Calculated properties

Calculations on Na2Zn2AsSb (space group P4mm) with DFT (PBE) (remark: doubtful) yield a DOS within ~0.4 eV of E$_F$ of 0.066 states/eV per atom.
Calculations on rhombohedral Cd$_5$Zn$_2$S$_7$ (space group R3m, no. 160) with SCAN yield a calculated largest eigenvalue gap in the neighborhood of the Fermi level of 1.582 eV and a calculated HOMO-LUMO gap of 1.582 eV.
Calculations on a neutral Ge interstitial in monoclinic SnGe$_{10}$Si (space group Pm, no. 6) (24-atom supercell) with PBEsol+D3(BJ) yield a DOS within ~0.4 eV of E$_F$ of 0.194 states/eV per atom.
With LAK, we obtain for the monoclinic SnGe$_2$O$_6$ (001) surface (space group C2/c, no. 15) (10.6 Å thick layer) a valence band maximum below the vacuum level of 7.5 eV.
Calculations on the rhombohedral In$_3$Al$_2$NAs$_4$ (010) surface (space group R3m, no. 160) (8.1 Å thick layer) with MS2 yield a CBM depth below vacuum of 4.4 eV.
Calculations on the tetragonal ordered Sc$_{0.5}$In$_{0.5}$N (110) surface (space group P4/mmm, no. 123) (11.5 Å thick layer) with r²SCAN+SOC yield a CBM depth below vacuum of 3.7 eV.
Calculations on the (010) surface of SnGe2 (space group Imm2) (12.8 Å film, hydrogen-capped) with DFT (PBE) yield a valence band maximum below the vacuum level of 4.4 eV.
With HSEsol, we obtain for trigonal TiSiC$_2$ (space group P3m1, no. 156) a calculated largest eigenvalue gap in the neighborhood of the Fermi level of 1.454 eV and a calculated HOMO-LUMO gap of 1.454 eV.
Calculations on the tetragonal ZrSiSe (100) surface (space group P4/nmm, no. 129) (9.0 Å thick layer) with MACE-MPA-0 (machine-learned potential) yield an E$_{surf}$ of 1.4 J/m^2.
Calculations on the (11-20) surface of Ti4Al2CN (space group P-3m1) (4.5 Å film) with DFT (PBE) yield a mean nearest-neighbor separation of 2.198 Å, a film thickness t from the outermost nuclear positions of 2.964 Å and a minimum interatomic distance of 1.943 Å.
With PET-OMAD-S (machine-learned potential), we obtain for a neutral Mo vacancy in MoRu (space group P-6m2) (36-atom cell, Ru-rich) a defect formation energy of 2.7 eV.
Calculations on rhombohedral ordered PbS$_{0.5}$Se$_{0.5}$ (space group R$\bar{3}$m, no. 166) with DFT (PBE) yield a volume per atom of 29 Å3/atom.
With r2SCAN meta-GGA, we obtain for the orthorhombic MnP (001) surface (space group Pnma, no. 62) (11.6 Å thick layer) a magnetic moment of 1.0 μB per atom.
With DFT (PBE), we obtain for the trigonal ordered Si$_{0.5}$Ge$_{0.5}$ (11$\bar{2}$0) surface (space group P$\bar{3}$m1, no. 164) (9.9 Å layer with hydrogen surface passivation) a valence band maximum below the vacuum level of 4.6 eV.
Calculations on a freestanding sheet of hexagonal InTe (space group P$\bar{6}$m2, no. 187) (number of layers: 1) with SCAN (remark: doubtful) yield a conduction-band effective mass of 0.15 m0.
With DFT (PBE), we obtain for trigonal ordered In$_{0.5}$Ga$_{0.5}$P (space group P3m1, no. 156) a lattice parameter along the a axis of 4.042 Å, a cell length c of 6.675 Å, a ρ of 4.334 g/cm3, a mean nearest-neighbor separation of 2.437 Å and a minimum interatomic distance of 2.387 Å.
With DFT (PBE), we obtain for tetragonal ordered Hf$_{0.2}$Zr$_{0.4}$Ti$_{0.4}$N (space group I4/mmm, no. 139) a DOS within ~0.4 eV of E$_F$ of 0.406 states/eV per atom.
Calculations on the (100) surface of Hf2Pd (space group I4/mmm) (8.2 Å film) with r²SCAN+D3(BJ) yield a WF of 3.7 eV.
Calculations on tetragonal ordered BiTa$_{0.5}$Nb$_{1.5}$Ge$_2$Sb (space group I4mm, no. 107) with PBE+rVV10L yield a calculated band gap of 0.0 eV.
With B3LYP, we obtain for the trigonal ordered In$_{0.5}$Ga$_{0.5}$As$_{0.5}$Sb$_{0.5}$ (11$\bar{2}$0) surface (space group P3m1, no. 156) (4.3 Å thick layer) a CBM depth below vacuum of 3.2 eV.
With DFT (PBEsol), we obtain for the (100) surface of BaSrBi (space group Imm2) (7.7 Å film) an E$_{surf}$ of 0.5 J/m^2.
Calculations on N on the O site (site 3 of 3) in tetragonal ordered Ba$_{0.5}$Sr$_{0.5}$NbO$_3$ (space group P4/mmm, no. 123) (dopant: N, 16.7%) with DFT (PBE) yield a DOS within ~0.4 eV of E$_F$ of 0.197 states/eV per atom.
Calculations on the orthorhombic RuNi$_2$Si$_6$ (001) surface (space group Immm, no. 71) (5.8 Å thick layer) with r2SCAN meta-GGA (remark: doubtful: it includes the strain energy of another functional's geometry) yield an E$_{surf}$ of 1.8 J/m^2.
Calculations on a neutral Te vacancy (next to 3 Ga) in hexagonal ordered In$_{0.5}$Ga$_{0.5}$Te (space group P$\bar{6}$m2, no. 187) (32-atom cell, μ$_i$ = μ$_i$(pure element)) with PBE+D3(BJ) yield a defect formation energy of 2.1 eV.
With PET-OMat-S (machine-learned potential), we obtain for the orthorhombic FeCoPt$_2$ (110) surface (space group Pmmm, no. 47) (6.6 Å thick layer) an E$_{surf}$ of 1.7 J/m^2.
Calculations on the β-NaBH$_4$ (001) surface (space group P4$_2$/nmc, no. 137) (8.7 Å thick layer) with DFT-LDA (remark: doubtful: it includes the strain energy of another functional's geometry) yield an E$_{surf}$ of 0.3 J/m^2.
With r2SCAN meta-GGA, we obtain for a neutral F interstitial in MgZn4S4Se (space group R3m) (30-atom cell) a greatest distance moved by any host atom of 0.317 Å.
With DFT (PBEsol), we obtain for a substitutional Mn dopant in Au (1 in every 27 substituted) (remark: doubtful) a DOS within ~0.4 eV of E$_F$ of 0.312 states/eV per atom.
Calculations on the cubic Cs$_2$CaZnBr$_6$ (110) surface (space group Fm$\bar{3}$m, no. 225) (15.7 Å thick layer) with DFT (PBE) yield a calculated band gap of 2.7 eV.
Calculations on the hexagonal LiCaP (10$\bar{1}$0) surface (space group P$\bar{6}$2m, no. 189) (12.0 Å thick layer) with DFT (PBEsol) yield a valence band maximum below the vacuum level of 2.9 eV.
With DFT (PBE), we obtain for tetragonal ordered Ni$_3$Ge$_{0.5}$Si$_{0.5}$ (space group P4/mmm, no. 123) (remark: doubtful) a DOS within ~0.4 eV of E$_F$ of 0.569 states/eV per atom.
With PBE0, we obtain for the orthorhombic ScTaO$_4$ (100) surface (space group Cmmm, no. 65) (13.3 Å thick layer) a CBM depth below vacuum of 5.1 eV.